DFT results

Q: What does PBEsol on r²SCAN geometries give for Fe diffusion via vacancies in osmium (P6₃/mmc, no. 194) (on the Os sublattice, in a pair with one Os vacancy)?
A: The magnetic moment of Fe in the lowest-energy state is 1.51 Bohr magnetons.